## Fe_Mo in free-standing monolayer 2H-MoTe2
HSE06 results
remark: such values missed their lab check
transition level above valence band (0/-1): 0.88 eV
transition level below conduction band (0/-1): 0.69 eV
transition level relative to the vacuum level (0/-1): -4.34 eV

## the reaction cyclo[CH2CH2CHCHCH]* → CpH* + H* on Al/Rh-terminated RhAl(110)
harmonic transition-state theory on rev-vdW-DF2 results
remark: this method missed its lab check on barriers
log10 of the forward rate constant in s⁻¹ (200 °C): 7.0
log10 of the forward rate constant in s⁻¹ (300 °C): 8.1
log10 of the forward rate constant in s⁻¹ (400 °C): 8.9
log10 of the backward rate constant in s⁻¹ (300 °C, per site at unit coverages): 3.9

## monoclinic HfO2 in P21/c, Mg on Hf's site next to interstitial H, charge 0, spin 1/2, about C1 symmetry, nucleus: O with 1 H at 1.69 Å, 2 Hf at 2.06 to 2.10 Å and 1 Mg at 2.11 Å, 2.7 Å from the atom with the most spin
PBEsol on HSE06 geometries results
remark: this charge is never the stable one
isotropic ¹⁷O hyperfine coupling a: -5.93 MHz
axial ¹⁷O hyperfine coupling b (A∥ = a + 2b): -7.45 MHz
quadrupole coupling eQVzz/h of ¹⁷O: 1.16 MHz
net spin on the atom (in its Voronoi cell): 0.046 electrons

## α-cristobalite SiO2(101) with single silanols (one OH per surface Si) at 4.9 per nm², reaction O-Hf(NEtMe)3* + AcOH → O-Hf(NEtMe)2(OAc)* + HNEtMe (co-reactant's ligand exchange; following O-H* + Hf(NEtMe)4 → O-Hf(NEtMe)3* + HNEtMe; the grafted Hf is bonded to one O and one OH of the surface), 1.63 nm² cell
r2SCAN+rVV10 results
remark: the saddle may be that of another motion
Bader charge of the reacting Hf atom at the transition state: 2.54 e
Bader charge of the reacting N atom at the transition state: -1.27 e
Bader charge of the reacting H atom at the transition state: 0.60 e

## c-CH2CH2CHCHCH on CoAl(110) with mixed Al/Co termination
rev-vdW-DF2 results
remark: this method missed its lab check
formation energy (against CH4(g) and H2(g)): 3.98 eV

## surface V_Lu on LuSi(001) (CrB prototype, Lu/Si termination), ideal cut
PBEsol results
remark: the same calculation in r2SCAN missed its lab check on pure metals' adatoms; a lower path may exist; this ideal face wouldn't be stable in equilibrium
migration barrier (across [100]): 2.92 eV
activation energy of diffusion, formation plus migration (across [100], stoichiometric crystal at 300 °C): 3.98 eV

## Al2O3 on In0.5Ga0.5As(110), mean line of the regular As atoms inside the In0.5Ga0.5As in a stack
PBEsol on HSE06 geometries results
remark: one small model of the interface; the alloy is an ordered stand-in
standard deviation over atoms of the initial-state As 3d shift: 0.05 eV

## amorphous 1:3:2 indium-gallium-zinc oxide, O atom (bonded to 2 In and 2 Zn at 1.99 to 2.24 Å), defect-free, quenched sample 5
r2SCAN results
remark: such values missed their lab check; a learned potential made the glass
quadrupole coupling C_Q of ¹⁷O: 1.96 MHz
field-gradient asymmetry η: 0.60

## clean Ge(100)-p(2×2) with buckled dimers, reaction PH3 → PH2* + H*, 1.28 nm² cell
r2SCAN+rVV10 results
remark: this method missed its lab check on barriers; a lower path may exist
activation barrier (from the adsorbed state): 0.62 eV
transition-state energy (relative to the separated reactants): -0.42 eV

## the gas-phase silylation Cu(P(CH3)3)Cp + SiH4 → Cu(P(CH3)3)(SiH3) + CpH
PBE0-D3(BJ)//ωB97X-D3(BJ) results
remark: not checked against measurements
reaction enthalpy at 298 K: 72.7 kJ/mol

## an isolated pair of neutral N and Os atoms, lowest electronic state found, positive if the Os end is positive
scalar-relativistic r2SCAN results
dipole moment (1.1 Å apart): -0.45 D
dipole moment (1.2 Å apart): 0.39 D
dipole moment (1.3 Å apart): 0.09 D
dipole moment (1.4 Å apart): 0.75 D
dipole moment (1.5 Å apart): 1.29 D

## W (110), bare, reaction C2H3O2* → C2H3O* + O* at a full inhibitor layer of acetic acid (bound by AcOH → C2H3O2* + ½ H2; 7.4 per nm²), 1.48 nm² cell
transition-state theory on optB88-vdW//r2SCAN+rVV10 results
remark: r2SCAN+rVV10 missed its lab check on layers' densities and losses
Arrhenius activation energy of the forward reaction (250 °C): 2.12 eV
log10 of the rate constant of the forward reaction in s⁻¹ (250 °C): -7.2
log10 of the forward rate per site in s⁻¹, ignoring the reverse reaction (250 °C): -7.2

## Al3Zr in #221, antisite mixing between the sublattices, long-range order parameter 0.74, where 1 is ordered and 0 random
PBEsol results
density: 4.13 g/cm³
volume change from the perfect crystal with as many sites (uncertain by 0.5 points or more): 2.4 %

## antipolar Pbca phase of HfO2 with 6.25% Si substitution on the cation sublattice, clamped to the polar phase's (111) plane at +3% biaxial strain, in its own lowest orientation, one quasi-random Hf30Si2O64 cell
r2SCAN+rVV10 results
effective coordination number of Si: 4.3
mean bond length of Si: 1.727 Å
effective coordination number of Hf: 6.6
mean bond length of Hf: 2.148 Å
effective coordination number of O: 3.1
mean bond length of O: 2.096 Å

## single-layer MoS2, one impact of a neutral 15 eV Ar atom, incident along the normal, on a line that passes 1.44 Å from S at the top and 1.89 Å from S at the top, slab at 0 K, depths below the host's highest atom, negative above it
r2SCAN molecular dynamics results
remark: one trajectory, not a mean
distance from the projectile to its nearest atom (at 1.3 fs): 3.73 Å
distance from the projectile to its nearest atom (at 8.9 fs): 3.14 Å
distance from the projectile to its nearest atom (at 16.6 fs): 2.59 Å
distance from the projectile to its nearest atom (at 24.8 fs): 2.15 Å
distance from the projectile to its nearest atom (at 32.7 fs): 2.01 Å
distance from the projectile to its nearest atom (at 38 fs): 2.09 Å

## N_O defect in a-In-Ga-Zn-O with a cation ratio of In:Ga:Zn = 2:1:1, at an O site originally bonded to Zn at 1.94 Å, In at 2.12 Å, In at 2.14 Å, In at 2.19 Å, Fermi level at the conduction band minimum, against ½N2 and ½O2
HSE06 results
remark: a learned potential made the glass; not checked against measurements, and a related check on crystals missed; one site in one model
formation energy (charge +1): 5.69 eV
formation energy (charge -1): 3.94 eV